HISS predicts that triclinic C12H12N2Te2 (P-1, no. 2) (at 4 GPa) has an effective mass of electrons of 0.71 m_e.

r2SCAN meta-GGA gives Ca3PbSe4 (I4/mmm) an effective mass of electrons of 0.18 m_e.

DFT-LDA gives trigonal ZrSnPtS6 (P3m1, no. 156) an effective mass of electrons of 0.54 m_e.

rev-vdW-DF2 predicts that monoclinic Sb3AsS6 (P21/m, no. 11) (remark: doubtful: the gap is so narrow that the bands may be inverted) has an effective mass of electrons of 0.26 m_e.

HSE06+D3(BJ) gives triclinic C8H12O4 (P-1, no. 2) (at 2 GPa) an effective mass of electrons of 3.95 m_e.

DFT (PBEsol) predicts that ZrGeO4 (Cmmm) has an effective mass of electrons of 0.37 m_e.

DFT (PBEsol) gives rhombohedral Li3AuCl4 (R3m, no. 160) an effective mass of electrons of 0.60 m_e.

rev-vdW-DF2 predicts that γ-SeO2 (Pmc21, no. 26) (biaxially strained by -3% in the (001) plane) (remark: doubtful) has an effective mass of electrons of 1.75 m_e.

r2SCAN+rVV10 predicts that monoclinic Sn2H2Cl4 (P21/c, no. 14) (at 1 GPa) (remark: doubtful) has an effective mass of electrons of 1.37 m_e.

DFT-LDA predicts that monoclinic Ga2F3 (C2/m, no. 12) (at 8 GPa) has an effective mass of electrons of 0.56 m_e.

HSE06+D3 predicts that CF4 phase II (at 1 GPa) has an effective mass of electrons of 0.65 m_e.

HLE17 gives rhombohedral S (R-3) (at 1.5 GPa) an effective mass of electrons of 1.24 m_e.

HSE06+D3(BJ) predicts that C4H9NO4Se (Pc) (+0.8% biaxial strain in the (001) plane) (remark: doubtful: the cell may not be fully relaxed) has an effective mass of electrons of 2.25 m_e.

WC predicts that monoclinic SrCF (C2/m, no. 12) (biaxially strained by -3% in the (001) plane) has an effective mass of electrons of 0.81 m_e.

HISS+SOC predicts that triclinic C26H26Br2N2S3 (P-1, no. 2) has an effective mass of electrons of 1.73 m_e.

PBEsol+D3 gives tetragonal CuIn4AlTe8 (P-42m, no. 111) an effective mass of electrons of 0.12 m_e.

MS0 gives monoclinic SiO2 (P21, no. 4) an effective mass of electrons of 0.56 m_e. Measurements on SiO2 (amorphous) find an electron mass of 0.5 m_e (film, tunnelling effective mass, thermally grown thin oxide, Fowler-Nordheim tunnelling).

r2SCAN meta-GGA predicts that trigonal CsMgBiBr6 (P-31c, no. 163) has an effective mass of electrons of 1.14 m_e.

DFT-LDA gives C4Cl6 (C2/m) (at 3 GPa) (remark: doubtful) an effective mass of electrons of 1.17 m_e.

r2SCAN meta-GGA predicts that Ba3SrNb2O9 (P-3m1) (+1.2% uniaxial strain along [11-20]) (remark: doubtful: the result may have an error that comes from the set-up or the analysis) has an effective mass of electrons of 0.91 m_e.

SCAN predicts that monoclinic SnGe2Si3N8 (Pm, no. 6) has an effective mass of electrons of 0.36 m_e.

HSE06+D3 gives trigonal HfTi2SnS8 (P3m1, no. 156) an effective mass of electrons of 0.91 m_e.

r2SCAN meta-GGA predicts that rhombohedral LaFBr2 (R3m, no. 160) (remark: doubtful) has an effective mass of electrons of 3.20 m_e.

WC gives orthorhombic Au2CdGeS4 (Pmn21, no. 31) an effective mass of electrons of 0.51 m_e.

r2SCAN+rVV10 predicts that monoclinic C14H8Se2 (P21/c, no. 14) ((100) in-plane biaxial strain of +2%, no out-of-plane cell relaxation) has an effective mass of electrons of 2.21 m_e.

vdW-DF2 gives orthorhombic Cs2PdF3I (Amm2, no. 38) (remark: doubtful) an effective mass of electrons of 1.35 m_e.

r2SCAN meta-GGA predicts that tetragonal Li2BaSnO4 (I-42m, no. 121) has an effective mass of electrons of 0.48 m_e.

PBEsol+D3(BJ) gives KNaSr2Cl6 (R3) (+1.5% uniaxial strain along [11-20]) an effective mass of electrons of 0.43 m_e.

DFT (PBEsol) predicts that triclinic P4Ta2O11 (P-1, no. 2) (remark: doubtful) has an effective mass of electrons of 2.08 m_e.

r2SCAN meta-GGA gives monoclinic PbCrF4 (C2/m, no. 12) an effective mass of electrons of 1.21 m_e.

r2SCAN+D3(BJ) predicts that triclinic C8H8OS2 (P-1, no. 2) (biaxially strained by +1% in the (001) plane) has an effective mass of electrons of 4.75 m_e.

r2SCAN meta-GGA predicts that rhombohedral ZnSe (R3m, no. 160) (biaxially strained by +1.5% in the (0001) plane) has an effective mass of electrons of 0.12 m_e. When unstrained ZnSe (zincblende, F-43m) is measured, the electron mass is 0.14 m_e.